DFT results

O4 Ta1 W1 (space group Cmmm), bromine at the oxygen position (next to 2 Ta and 1 W), doped with 25% bromine by rVV10 -> near-Fermi-level density of states (DOS, window half-width ≈ 0.4 eV) 0.434 states/eV per atom
SnHfO3 (space group R-3) by MACE-MPA-0 (machine-learned potential) (remark: doubtful: it includes the strain energy of another functional's geometry) -> formation enthalpy -2.73 eV atom⁻¹
ZnTe (space group F-43m) by r2SCAN+D4 -> formation enthalpy -0.55 eV atom⁻¹ [experimental value: formation enthalpy -28.5 kcal/mol (298 K)]
ordered AlP0.6As0.4 (space group Cm), neutral phosphorus vacancy (site 3 of 3), 30 atoms/cell by PBEsol -> average outward relaxation of the first-neighbor shell around the defect -0.205 Å, maximum change in position of a host atom 0.375 Å
Cd1 Hg2 Te6 Zn3 (space group P3m1), neutral cadmium on the mercury site (site 2 of 2), 36-atom supercell, referenced to the pure elements by LDA -> formation energy -0.44 eV
beta-Ga2Se3 (space group Cc) by GLLB-SC -> computed direct gap Eg,dir 2.104 eV [experimental value: band gap 1.98 eV (β, 300 K, electrical)]
F3 O2 Ta2 (space group C2/c) by PBE -> lattice constant a 13.11 Å, cell parameter along the b axis 5.244 Å, length of lattice vector c 5.757 Å
Co1 Fe1 Ni1 (space group I4mm), (110) slab, 5.2 Å thin film by MEAM (force field) -> specific surface energy 2.12 J/m²
Cd1 Mg1 S1 Se1 (space group R3m), neutral sulfur on the selenium site, 28 atoms/cell by PBE -> average outward relaxation of the first-neighbor shell around the defect -0.093 Å, maximum change in position of a host atom 0.098 Å
Al2 Ga1 Sb3 (space group P3m1) by PBEsol -> lattice constant a 4.345 Å, length of lattice vector c 10.63 Å
Hf1 Se6 Zr2 (space group P-3m1), niobium at the zirconium position, doped with 25% niobium by PBE+D3(BJ) -> lattice constant a 3.688 Å, length of lattice vector c 18.11 Å, mean distance between the dopant and its 6 nearest neighbours 2.643 Å, ΔV_atom/V_atom -2.524 %
C6 Si5 Sn1 (space group P3m1), neutral silicon vacancy (site 1 of 5), 48-atom supercell, referenced to the pure elements by PBEsol -> formation energy 7.31 eV
3R-moly disulfide (space group R3m) by LDA (VWN) -> computed direct gap Eg,dir 1.781 eV
aluminium (Al), indium substitutional, doped with 3.7% indium by PBE -> lattice constant a 4.073 Å, mean distance between the dopant and its 12 nearest neighbours 2.935 Å, ΔV_atom/V_atom 2.435 %
WMoN (space group I-4m2), (100) surface, 4.2 Å film by PBE -> near-Fermi-level density of states (DOS, window half-width ≈ 0.2 eV) 0.859 states/eV per atom
C4 Ge4 Si7 Sn1 (space group P3m1) by AM05 -> near-Fermi-level density of states (DOS, window half-width ≈ 0.4 eV) 0.140 states/eV per atom
aluminium trichloride (AlCl3) (space group C2/m), 2D form, number of layers: 2 by vdW-DF-cx -> cleavage energy 0.27 J/m²
Al2 Ga1 N8 Nb3 (space group Pm) by SevenNet-l3i5 (machine-learned potential) -> V/N 13.9 A^3/atom
Ge4 Se3 Sn2 Te3 (space group Cm) by PBEsol (remark: doubtful: the gap is so narrow that the bands may be inverted) -> hole effective mass (harmonic mean over directions) 0.094 mₑ
Ge1 O8 Zr3 (space group I-42m), neutral zirconium vacancy (4-fold site), 24 atoms/cell by AM05 -> net spin magnetic moment per cell 4 μB, largest atomic spin magnetic moment 0.549 μB
Li1 Mg2 (space group R32), (10-10) slab, 7.9 Å thin film by PBE -> avg. NN distance rNN 3.049 Å, film thickness measured between the outermost atomic centers 6.523 Å, minimum interatomic distance 2.999 Å
Ga3 In1 Se2 Te2 (space group P3m1), tin at the indium position, doped with 25% tin by LDA (remark: doubtful) -> net spin magnetic moment per cell 0.378 μB, largest atomic spin magnetic moment 0.040 μB
arsenolamprite (arsenic), 2D form, number of layers: 2 by optB88-vdW -> CBM depth below vacuum 4.17 eV
Al8 Co1 Fe4 Ni3 (space group Pm-3m) by PBE -> formation enthalpy -0.50 eV atom⁻¹
GeSb2S4 (space group R3m) by LDA -> K0 51 GPa
Cd2 Se2 Te3 Zn3 (space group R3m), (11-20) slab, 6.6 Å thin film by PBE -> computed direct gap Eg,dir 1.565 eV
ordered NiGe0.5Si0.5 (space group Pmn21), (010) slab, 15.7 Å thin film by PET-OMat-S (machine-learned potential) -> specific surface energy 1.54 J/m²
Ga1 In1 S1 Te1 (space group Pmn21) by PBEsol -> formation enthalpy -0.36 eV atom⁻¹
ordered PbSe0.5Te0.5 (space group P-1), (001) slab, 7.3 Å thin film by HSE06@PBE -> ionization energy 4.41 eV
ordered SnSe0.5Te0.5 (space group R-3m), (11-20) slab, 10.8 Å thin film by SevenNet-l3i5 (machine-learned potential) -> specific surface energy 0.31 J/m²
Mo1 Nb1 S4 (space group P-3m1), neutral niobium vacancy, 36-atom supercell, referenced to the pure elements by PET-OMat-S (machine-learned potential) (remark: doubtful: it includes the strain energy of another functional's geometry) -> formation energy 5.65 eV
Al2PAs (space group R3m), Se substituting for P, 1 in 7 by PET-OMAD-S (machine-learned potential) -> ΔE_sub -0.28 eV